compound	symmetry	system	theory	result
RbLi2BiCl6 (11-20)	R-3, No. 148	9.9 Å thick	r²SCAN	surface energy γ 0.20 J/m²
MnFe2Ge	F-43m	-	PBEsol+SOC	electronic density of states near the Fermi level (within about 0.2 eV) 1.139 states/eV per atom; maximum local spin moment 2.306 Bohr magnetons; maximum absolute local orbital moment 0.051 Bohr magnetons
W3MoSe5Te3	P1, No. 1	neutral Se-site vacancy (V_{Se}) (site 2 of 5), 24-atom supercell	optB88-vdW	calculated largest energy gap near the Fermi level 0.345 eV; calculated HOMO-LUMO gap 0.345 eV
Cd7S3SeTe3	R3m, No. 160	neutral Te-site vacancy (V_{Te}) (site 1 of 3), 42-atom supercell	HSE12	calculated largest energy gap near the Fermi level 0.812 eV; calculated HOMO-LUMO gap 0.812 eV